First-principles data

LDA predicts that PbTiO2Te [Pmm2] has an average DOS within approximately ±0.2 eV of the Fermi level of 0.111 states/eV per atom.
r2SCAN+rVV10 gives trigonal Sc2Ge2Te5 [P-3m1] (+1% isotropic strain within the (11-20) plane) a strain perpendicular to the (11-20) plane of -0.424 %.
TPSS predicts that Hf6CN5 [C2/m] (remark: doubtful: it includes the strain energy of another functional's geometry) has an E_f of -1.8 eV/atom.
PBE+D3(BJ) gives orthorhombic LiLa4CuO8 [Cmmm] (remark: doubtful: it includes the strain energy of another functional's geometry) an E_f of -2.8 eV/atom.